First-principles data

## cubic cesium lead bromide (Pm-3m)
DFT-PBEsol results
effective mass of electrons: 0.19 m_0

## Ga2 In1 O6 Sc1 (R3), biaxial ε∥ = -1%, (0001) plane
DFT (LDA) results
effective mass of electrons: 0.31 m_0

## In6Se5S, sheet, +1% uniaxial strain along a shortest lattice vector
PBE+D3(BJ) results
effective mass of electrons: 0.19 m_0

## C3 In1 N6 Sc1 (R3c)
DFT-r2SCAN results
effective mass of electrons: 1.06 m_0

## Ge1 N8 Si5 (Pm), biaxial ε∥ = -2%, (010) plane
DFT-r2SCAN results
effective mass of electrons: 0.49 m_0

## Nb1 O6 Pb2 Sc1 (Amm2)
DFT-PBEsol results
remark: doubtful
effective mass of electrons: 1.02 m_0

## Al1 In1 O3 (R32)
revPBE results
effective mass of electrons: 0.28 m_0

## Mo1 O6 W1 (P4cc), -2.25% biaxial strain in (001), no Poisson relaxation
DFT (LDA) results
remark: doubtful
effective mass of electrons: 0.24 m_0

## Ba2 O6 Pb1 Ti1 (Fm-3m)
PW91 results
effective mass of electrons: 0.35 m_0

## Mo2 S3 Se1, two-dimensional structure, -1.2% uniaxial strain along the shortest lattice vector
DFT-PBE results
effective mass of electrons: 0.53 m_0

## ScSbSe3, sheet
PBEsol+SOC results
effective mass of electrons: 0.20 m_0

## O8 Si1 Zr3 (P-43m), +3.6% uniaxial deformation along [110], cell otherwise fixed
DFT-PBEsol results
effective mass of electrons: 2.60 m_0

## Mn1 S2 Zn1 (Cm)
RPBE results
remark: doubtful
effective mass of electrons: 1.21 m_0

## Ge3 Hf1 O8 (Immm), under uniaxial strain of +1.5% in the [010] direction
GLLB-SC results
effective mass of electrons: 0.32 m_0

## Ba3 O9 Sn1 Ti2 (P4/mmm), under an applied pressure of 4 GPa
optB88-vdW results
effective mass of electrons: 0.64 m_0

## Al2 Ga1 O6 Sc1 (R3), under uniaxial strain of +1% in the [0001] direction
DFT-PBEsol results
effective mass of electrons: 0.45 m_0

## O9 Pb3 Ti2 Zr1 (Pm)
DFT-PBE results
remark: doubtful
effective mass of electrons: 0.97 m_0

## GeP, sheet, -1.2% biaxial strain in its plane
GLLB-SC results
remark: doubtful
effective mass of electrons: 0.29 m_0

## Pb1 S2 Se4 Zn5 (Cm)
r2SCAN+rVV10 results
effective mass of electrons: 0.21 m_0

## F3 N3 Pb2 Ti2 (Pmmm)
DFT-r2SCAN results
remark: doubtful: the gap is so narrow that the bands may be inverted
effective mass of electrons: 0.24 m_0

## hafnium germanate (P-4m2)
DFT-PBE results
effective mass of electrons: 0.24 m_0

## nickel phosphorus triselenide (R3), biaxial ε∥ = -1.5%, (0001) plane
rev-vdW-DF2 results
remark: doubtful: the gap is so narrow that the bands may be inverted
effective mass of electrons: 0.54 m_0

## Cd2Zn2S3Se (P3m1)
GLLB-SC results
effective mass of electrons: 0.17 m_0

## Al2 B1 Ga1 N4 (Pm)
DFT-PBEsol results
effective mass of electrons: 0.34 m_0

## silver sulfide iodide (R3)
PBE+D3(BJ) results
effective mass of electrons: 0.19 m_0

## In1 N4 Sc2 Y1 (I4/mmm), sheared by +2.25% between the [110] and [001] axes
r2SCAN+rVV10 results
effective mass of electrons: 0.35 m_0

## CuPt-ordered InGaP2, +1.5% uniaxial deformation along [0001], cell otherwise fixed
WC results
effective mass of electrons: 0.06 m_0
expt.: InGaP2 (partially ordered, R3m): electron mass 0.08 m_e (film, from linear shift of interface free-electron to acceptor line in GaAs/InGaP2 heterostructure, magneto-photoluminescence)

## Hf1 O5 W1 (C2), +3.6% biaxial strain in (100), no Poisson relaxation
DFT-r2SCAN results
effective mass of electrons: 2.29 m_0

## Al1 As3 In3 P1 (P3m1)
DFT-PBEsol results
remark: doubtful: the gap is so narrow that the bands may be inverted
effective mass of electrons: 0.03 m_0

## Al1 As5 Ga6 P2 (R3m), under uniaxial strain of +1% in the [0001] direction
DFT-PBEsol results
effective mass of electrons: 0.06 m_0

## O5 S1 Ti1 (Pnma), sheared by +4.5% between the [100] and [001] axes
DFT-PBE results
remark: doubtful
effective mass of electrons: 1.14 m_0

## ferroelectric LiNbO3 (R3c)
RPBE results
effective mass of electrons: 1.22 m_0